{"formula": "MgTiIrAl", "sg": "F-43m", "xc": "r²SCAN shifted to the HSE06 gap", "refractive index in the long-wavelength limit": 4.20, "high-frequency dielectric constant ε∞": 17.6, "real part of the complex refractive index at 589 nm": 6.45, "direct optical absorption onset E_onset at 1 μm⁻¹ [eV]": 1.91, "computed excess of the optical onset over the energy gap [eV]": 0.29, "direct optical absorption onset E_onset at 10 μm⁻¹ [eV]": 2.00}
{"formula": "PaFrO3", "sg": "Pm-3m, #221", "xc": "r²SCAN shifted to the HSE06 gap", "refractive index in the long-wavelength limit": 2.07, "high-frequency dielectric constant ε∞": 4.28, "real part of the complex refractive index at 589 nm": 2.11, "constringence": 33, "direct optical absorption onset E_onset at 1 μm⁻¹ [eV]": 5.04, "computed excess of the optical onset over the energy gap [eV]": 0.54}
{"formula": "Ga2Na2GeS6", "sg": "Fdd2, #43", "xc": "r²SCAN shifted to the HSE06 gap", "refractive index in the long-wavelength limit": 2.12, "high-frequency dielectric constant ε∞": 4.49, "real part of the complex refractive index at 589 nm": 2.20, "double refraction at long wavelengths": 0.019, "optical birefringence at 589 nm": 0.022, "constringence": 19}
{"formula": "Cs2Fe2O9P2", "sg": "P-1, #2", "xc": "r²SCAN+U shifted to the HSE06 gap", "refractive index in the long-wavelength limit": 1.68, "high-frequency dielectric constant ε∞": 2.81, "real part of the complex refractive index at 589 nm": 1.71, "double refraction at long wavelengths": 0.079, "optical birefringence at 589 nm": 0.091, "constringence": 29}
{"formula": "TbNaSi2O6", "sg": "P-1, #2", "xc": "r²SCAN shifted to the HSE06 gap", "refractive index in the long-wavelength limit": 1.59, "high-frequency dielectric constant ε∞": 2.52, "real part of the complex refractive index at 589 nm": 1.60, "double refraction at long wavelengths": 0.012, "optical birefringence at 589 nm": 0.013, "constringence": 66}
{"formula": "CrZnSiO5", "sg": "P-1, #2", "xc": "r²SCAN+U shifted to the HSE06 gap", "refractive index in the long-wavelength limit": 2.22, "high-frequency dielectric constant ε∞": 4.93, "real part of the complex refractive index at 589 nm": 2.51, "double refraction at long wavelengths": 0.469, "optical birefringence at 589 nm": 0.903, "direct optical absorption onset E_onset at 1 μm⁻¹ [eV]": 1.81}
{"formula": "C6H6CuIN2O", "sg": "P2_1/c, #14", "xc": "r²SCAN+rVV10 shifted to the HSE06 gap", "refractive index in the long-wavelength limit": 2.00, "high-frequency dielectric constant ε∞": 3.99, "real part of the complex refractive index at 589 nm": 2.14, "double refraction at long wavelengths": 0.297, "optical birefringence at 589 nm": 0.387, "direct optical absorption onset E_onset at 1 μm⁻¹ [eV]": 2.23}
{"formula": "Mn2SrP2", "sg": "I4/mmm, #139", "xc": "r²SCAN shifted to the HSE06 gap", "refractive index in the long-wavelength limit": 3.40, "high-frequency dielectric constant ε∞": 11.6, "real part of the complex refractive index at 589 nm": 3.64, "double refraction at long wavelengths": 0.061, "optical birefringence at 589 nm": 0.015, "direct optical absorption onset E_onset at 1 μm⁻¹ [eV]": 1.32}
{"formula": "ZrGa2Br4Cl2", "sg": "C2/m, #12", "xc": "r²SCAN+rVV10 shifted to the HSE06 gap", "refractive index in the long-wavelength limit": 2.13, "high-frequency dielectric constant ε∞": 4.55, "real part of the complex refractive index at 589 nm": 2.25, "double refraction at long wavelengths": 0.098, "optical birefringence at 589 nm": 0.139, "constringence": 12}
{"formula": "PaAgFrSe3", "sg": "Cmcm, #63", "xc": "r²SCAN+rVV10 shifted to the HSE06 gap", "refractive index in the long-wavelength limit": 2.27, "high-frequency dielectric constant ε∞": 5.15, "real part of the complex refractive index at 589 nm": 2.37, "double refraction at long wavelengths": 0.163, "optical birefringence at 589 nm": 0.206, "direct optical absorption onset E_onset at 1 μm⁻¹ [eV]": 2.72}
{"formula": "La2MgTcO6", "sg": "C2/m", "xc": "r²SCAN shifted to the HSE06 gap", "refractive index in the long-wavelength limit": 2.15, "high-frequency dielectric constant ε∞": 4.62, "real part of the complex refractive index at 589 nm": 2.21, "double refraction at long wavelengths": 0.050, "optical birefringence at 589 nm": 0.055, "constringence": 26}
{"formula": "orthorhombic Sb2Se3", "sg": "Pnma", "xc": "r²SCAN+rVV10 shifted to the HSE06 gap", "refractive index in the long-wavelength limit": 3.21, "high-frequency dielectric constant ε∞": 10.3, "real part of the complex refractive index at 589 nm": 3.80, "double refraction at long wavelengths": 0.088, "optical birefringence at 589 nm": 0.213, "direct optical absorption onset E_onset at 1 μm⁻¹ [eV]": 1.29, "lab value": "refractive index 5.132 (at 633 nm, crystalline state, ellipsometry), electronic permittivity 15.1 (Sb2S3 type, single crystal, along c, 300 K, infrared reflectivity)"}
{"formula": "Co2OF3", "sg": "Imma", "xc": "r²SCAN+U shifted to the HSE06 gap", "refractive index in the long-wavelength limit": 1.99, "high-frequency dielectric constant ε∞": 3.94, "real part of the complex refractive index at 589 nm": 2.25, "double refraction at long wavelengths": 0.740, "optical birefringence at 589 nm": 1.242, "direct optical absorption onset E_onset at 1 μm⁻¹ [eV]": 2.49}
{"formula": "Li2Cs2B2P4O15", "sg": "P-1, #2", "xc": "r²SCAN shifted to the HSE06 gap", "refractive index in the long-wavelength limit": 1.56, "high-frequency dielectric constant ε∞": 2.42, "real part of the complex refractive index at 589 nm": 1.57, "double refraction at long wavelengths": 0.012, "optical birefringence at 589 nm": 0.012, "constringence": 86}
{"formula": "MoRb3O4", "sg": "Pmn2_1, #31", "xc": "r²SCAN+U+rVV10 shifted to the HSE06 gap", "refractive index in the long-wavelength limit": 1.81, "high-frequency dielectric constant ε∞": 3.26, "real part of the complex refractive index at 589 nm": 1.89, "double refraction at long wavelengths": 0.029, "optical birefringence at 589 nm": 0.014, "direct optical absorption onset E_onset at 1 μm⁻¹ [eV]": 2.07}
{"formula": "Mg3PN", "sg": "R-3c, #167", "xc": "r²SCAN shifted to the HSE06 gap", "refractive index in the long-wavelength limit": 2.73, "high-frequency dielectric constant ε∞": 7.44, "real part of the complex refractive index at 589 nm": 2.98, "double refraction at long wavelengths": 0.017, "optical birefringence at 589 nm": 0.020, "direct optical absorption onset E_onset at 1 μm⁻¹ [eV]": 2.53}
{"formula": "U3PbCs4S12", "sg": "Im-3m, #229", "xc": "r²SCAN shifted to the HSE06 gap with spin–orbit coupling", "refractive index in the long-wavelength limit": 3.20, "high-frequency dielectric constant ε∞": 10.3, "real part of the complex refractive index at 589 nm": 2.85, "direct optical absorption onset E_onset at 1 μm⁻¹ [eV]": 0.96, "computed excess of the optical onset over the energy gap [eV]": 0.01, "direct optical absorption onset E_onset at 10 μm⁻¹ [eV]": 1.08}
{"formula": "Au3K3As2", "sg": "R-3m, #166", "xc": "r²SCAN+rVV10 shifted to the HSE06 gap", "refractive index in the long-wavelength limit": 3.04, "high-frequency dielectric constant ε∞": 9.24, "real part of the complex refractive index at 589 nm": 4.02, "double refraction at long wavelengths": 0.329, "optical birefringence at 589 nm": 0.978, "direct optical absorption onset E_onset at 1 μm⁻¹ [eV]": 1.41}
{"formula": "CdAt", "sg": "P-3m1, #164", "xc": "r²SCAN+rVV10 shifted to the HSE06 gap", "refractive index in the long-wavelength limit": 2.55, "high-frequency dielectric constant ε∞": 6.51, "real part of the complex refractive index at 589 nm": 2.86, "double refraction at long wavelengths": 0.266, "optical birefringence at 589 nm": 0.402, "direct optical absorption onset E_onset at 1 μm⁻¹ [eV]": 1.59}
{"formula": "BaAsO3", "sg": "P1, #1", "xc": "r²SCAN shifted to the HSE06 gap", "refractive index in the long-wavelength limit": 1.77, "high-frequency dielectric constant ε∞": 3.12, "real part of the complex refractive index at 589 nm": 1.79, "double refraction at long wavelengths": 0.065, "optical birefringence at 589 nm": 0.070, "constringence": 39}
{"formula": "MnPbO3", "sg": "C2/c, #15", "xc": "r²SCAN+U shifted to the HSE06 gap", "refractive index in the long-wavelength limit": 2.81, "high-frequency dielectric constant ε∞": 7.92, "real part of the complex refractive index at 589 nm": 3.18, "double refraction at long wavelengths": 0.150, "optical birefringence at 589 nm": 0.317, "direct optical absorption onset E_onset at 1 μm⁻¹ [eV]": 2.31}
{"formula": "HfSi2O6", "sg": "C2/c, #15", "xc": "r²SCAN shifted to the HSE06 gap", "refractive index in the long-wavelength limit": 1.69, "high-frequency dielectric constant ε∞": 2.84, "real part of the complex refractive index at 589 nm": 1.70, "double refraction at long wavelengths": 0.043, "optical birefringence at 589 nm": 0.046, "constringence": 65}
{"formula": "K2Li14Zr3O14", "sg": "Immm", "xc": "r²SCAN shifted to the HSE06 gap", "refractive index in the long-wavelength limit": 1.76, "high-frequency dielectric constant ε∞": 3.11, "real part of the complex refractive index at 589 nm": 1.79, "double refraction at long wavelengths": 0.009, "optical birefringence at 589 nm": 0.010, "constringence": 43}
{"formula": "NaAmP2S6", "sg": "P-1", "xc": "r²SCAN shifted to the HSE06 gap", "refractive index in the long-wavelength limit": 2.27, "high-frequency dielectric constant ε∞": 5.14, "real part of the complex refractive index at 589 nm": 2.34, "double refraction at long wavelengths": 0.206, "optical birefringence at 589 nm": 0.357, "direct optical absorption onset E_onset at 1 μm⁻¹ [eV]": 1.77}